Simulation summary

compound, space group, functional, result
Fe3ZnAl4, "Im-3m, #229", DFT (PBEsol), mass per unit volume 5.90 g/cm³; E_compound − E_competing phases 57 meV/atom; electronic density of states at the Fermi level N(E_F) 0.66 per eV per atom
ScTiMn3Fe, "C2/m, #12", r2SCAN meta-GGA, mass per unit volume 5.88 g/cm³; E_compound − E_competing phases 78 meV/atom; cohesive energy 3.92 eV per atom; electronic density of states at the Fermi level N(E_F) 0.71 per eV per atom